DFT results

compound  space group  system  theory  remark  result
Ni  Fm-3m  step along [010] on the (100) surface, unreconstructed, one layer high, from the vicinal (701) surface with terraces 12.1 Å wide, for the Ni atom with 11 neighbours within 2.94 Å  DFT (PBEsol)  -  outward displacement from the bulk position normal to the vicinal surface 0.04 Å; average bond length change relative to bulk -0.5 %; centroid of the occupied d-projected DOS with respect to EF -2.04 eV; magnetic moment on the atom 0.65 μB
AuSn  P6₃/mmc, no. 194  (101̄0)-oriented surface, NiAs-type structure, 18.9 Å slab, relaxed in the 1×1 cell, cut between atomic planes 1.26 Å apart, with Sn outermost on both sides, for the Au atom 1.18 Å below the outermost atom  r2SCAN meta-GGA  -  outward displacement from the ideal bulk position -0.13 Å; lateral displacement relative to the bulk-terminated position 0.00 Å; Bader charge -0.66 e; shortest Au-Sn interatomic distance 2.793 Å
ZnTe  F-43m  (111) surface, 21.2 Å slab, relaxed in the 1×1 cell, cut between atomic planes 2.65 Å apart, with Zn outermost on one side and Te on the other, on the side cut with Te outermost, for the Zn atom 0.89 Å below the outermost atom  r2SCAN meta-GGA  may depend on the slab's thickness  outward displacement from the ideal bulk position 0.11 Å; lateral displacement relative to the bulk-terminated position 0.02 Å; Bader charge 0.56 e; shortest Zn-Te interatomic distance 2.65 Å
zirconium diboride  P6/mmm, no. 191  (112̄0)-oriented surface, AlB₂ prototype, 15.8 Å slab optimized with 1×1 periodicity, cut across a 1.58 Å interplanar gap, each side ending in Zr and B, B site 0.16 Å beneath the top surface atom  r2SCAN meta-GGA  -  outward displacement from the ideal bulk position -0.09 Å; lateral displacement relative to the bulk-terminated position 0.06 Å; Bader charge -0.84 e; nearest-neighbor B-B distance 1.708 Å
aluminum arsenide  F4̄3m, no. 216  (111)-oriented surface, Al atom 0.70 Å below the topmost atom on the Al-terminated side of a relaxed 19.7 Å thick (1×1) slab, other side As-terminated, cleaved between planes 2.46 Å apart  r2SCAN meta-GGA  may depend on the slab's thickness  outward displacement from the ideal bulk position -1.31 Å; lateral displacement relative to the bulk-terminated position 0.00 Å; Bader charge 1.66 e; shortest Al-As interatomic distance 2.421 Å; magnetic moment on the atom 0.07 μB
Ta  Im-3m  kink in the step along [1-11] on the (110) surface, unreconstructed, from the vicinal (11 7 -2) surface with kinks 7.6 Å apart and terraces 9.0 Å wide, for the Ta atom with 8 neighbours within 3.41 Å  DFT (PBEsol)  -  outward displacement from the bulk position normal to the vicinal surface -0.19 Å; average bond length change relative to bulk -3.0 %; centroid of the occupied d-projected DOS with respect to EF -1.57 eV
copper dialuminide  I4/mcm, no. 140  (110)-oriented surface, C16-type, 16.9 Å-thick slab, p(1×1) relaxation, cut at a 1.35 Å gap between planes, terminations of 1 and 2 outermost Al per surface cell, on the termination with 2 Al per cell, Cu at 2.13 Å depth below the topmost atom  r2SCAN meta-GGA  -  outward displacement from the ideal bulk position -0.05 Å; lateral displacement relative to the bulk-terminated position 0.00 Å; Bader charge -2.06 e; nearest-neighbor Cu-Cu distance 2.403 Å
aluminum  Fm3̄m, no. 225  kink in the A-type step on the (111) surface, vicinal (15 13 23), no reconstruction, kink-kink distance 12.8 Å, terrace width 9.3 Å, mean for Al atoms with CN = 9 (r_cut = 3.41 Å)  DFT (PBEsol)  -  outward displacement from the bulk position normal to the vicinal surface 0.01 Å; average bond length change relative to bulk -0.4 %
cobalt  P6₃/mmc, no. 194  surface step with line direction [0001] on the (101̄0) plane, (61̄5̄0) vicinal slab, no reconstruction, step height 1 layer, terrace width 13.5 Å, short first interlayer spacing on the terrace, second-lowest-energy step-edge termination (PBEsol), minimum coordination number 5 at Co, mean for Co sites of coordination number 10 within 2.92 Å  DFT (PBEsol)  -  outward displacement from the bulk position normal to the vicinal surface 0.02 Å; average bond length change relative to bulk -0.3 %; centroid of the occupied d-projected DOS with respect to EF -2.11 eV; magnetic moment on the atom 1.66 μB
silicon  P6₃/mmc, no. 194  (101̄0)-oriented surface, hexagonal-diamond structure, 19.9 Å slab, relaxed in the 1×1 cell, cut between atomic planes 2.21 Å apart, for the Si atom 1.16 Å below the outermost atom  r2SCAN meta-GGA  -  outward displacement from the ideal bulk position 0.02 Å; lateral displacement relative to the bulk-terminated position 0.06 Å; Bader charge 0.07 e; nearest-neighbor Si-Si distance 2.304 Å
strontium fluoride  Fm3̄m, no. 225  (110)-oriented surface, C1 fluorite lattice cleaved at a 2.05 Å interlayer gap, 16.4 Å slab relaxed with 1×1 in-plane periodicity, Sr and F in the outer layer of each face, for Sr located 0.13 Å below the highest surface atom  r2SCAN meta-GGA  -  outward displacement from the ideal bulk position -0.14 Å; lateral displacement relative to the bulk-terminated position 0.00 Å; Bader charge 1.72 e; shortest Sr-F interatomic distance 2.403 Å
WSi2  -  step along [1-11] on the (110) surface, C11b structure, unreconstructed, one layer high, from the vicinal (4 3 -1) surface with terraces 13.7 Å wide, third lowest-energy edge termination in PBEsol at midway chemical potentials, whose least coordinated atom is W with 5 neighbours, with 1 fewer Si atom per period than the crystal and its terraces would have, mean over the W atoms with 8 neighbours within 3.13 Å  DFT (PBEsol)  -  outward displacement from the bulk position normal to the vicinal surface -0.10 Å; average bond length change relative to bulk -0.7 %; centroid of the occupied d-projected DOS with respect to EF -2.36 eV
molybdenum diselenide  P6₃/mmc, no. 194  (0001)-oriented surface, 2H polytype, 26.2 Å slab, relaxed in the 1×1 cell, cut between atomic planes 3.24 Å apart, with Se outermost on both sides, for the Mo atom 1.66 Å below the outermost atom  r2SCAN+rVV10  -  outward displacement from the ideal bulk position 0.00 Å; lateral displacement relative to the bulk-terminated position 0.00 Å; Bader charge 1.04 e; shortest Mo-Se interatomic distance 2.529 Å
osmium  P6₃/mmc, no. 194  (101̄0)-oriented surface, outermost Os atom of a relaxed 1×1 slab, thickness 16.6 Å, interlayer spacing 1.58 Å at the cleavage plane  r2SCAN meta-GGA  r2SCAN probably overstates the clean faces' magnetism  outward displacement from the ideal bulk position -0.12 Å; lateral displacement relative to the bulk-terminated position 0.00 Å; Bader charge -0.08 e; nearest-neighbor Os-Os distance 2.623 Å; magnetic moment on the atom 0.46 μB
SiC  P63mc  (10-14) surface, 4H polytype, 16.5 Å slab, relaxed in the 1×1 cell, cut between atomic planes 0.16 Å apart, with Si outermost on one side and C on the other, on the side cut with Si outermost, for the Si atom 0.69 Å below the outermost atom  r2SCAN meta-GGA  may depend on the slab's thickness  outward displacement from the ideal bulk position -0.12 Å; lateral displacement relative to the bulk-terminated position 0.11 Å; Bader charge 1.31 e; shortest Si-C interatomic distance 1.89 Å; magnetic moment on the atom 0.06 μB
titanium monocarbide  Fm3̄m, no. 225  (211)-oriented surface, 1×1 surface cell, 15.9 Å slab, relaxed, cut dividing one layer's atoms between the C-terminated and the Ti-terminated face, C-terminated face, Ti 1.66 Å below the outermost atom  r2SCAN meta-GGA  may depend on the slab's thickness; r2SCAN probably overstates the clean faces' magnetism; the clean faces are a reconstruction, which may need heat to form  outward displacement from the ideal bulk position -0.21 Å; lateral displacement relative to the bulk-terminated position 0.03 Å; Bader charge 1.72 e; shortest Ti-C interatomic distance 1.985 Å; magnetic moment on the atom 0.00 μB
iridium monosilicide  Pnma, no. 62  (010)-oriented surface, MnP-type structure, axes b < a < c, 16.3 Å slab, relaxed in the 1×1 cell, cut between atomic planes 1.63 Å apart, with Ir and Si outermost on both sides, for the Ir atom 0.10 Å below the outermost atom  r2SCAN meta-GGA  r2SCAN probably overstates the clean faces' magnetism  outward displacement from the ideal bulk position -0.19 Å; lateral displacement relative to the bulk-terminated position 0.10 Å; Bader charge -1.31 e; shortest Ir-Si interatomic distance 2.31 Å